Computed values

cubic trilithium phosphide (Li₃P) (space group No. 225) by PBEsol -> mean electron effective mass 0.45 electron masses
wurtzite cadmium(II) selenide by PBEsol -> mean electron effective mass 0.05 electron masses [experiment: electron mass 0.13 m_e (at Γ)]